Task: estimate the r²SCAN result for a Ge dangling bond (backed by three Ge) with added OH near the GeO2/Ge(001) interface (depth in Ge = 1.5 Å, relative to interface 2) (remark: one site in one model; the site was built around H, so may be tight; a lower structure may be missing; not checked against measurements).
Answer: OH-radical binding energy (bound if >0), q = 0 before and after binding 3.74 eV, OH removal energy to a free OH radical with EF at the germanium valence-band maximum 3.58 eV, OH binding energy vs. the free radical, positive when bound, EF at Ge mid-gap 3.45 eV and energy released on binding a free OH radical, Fermi level at the conduction band minimum of Ge 3.31 eV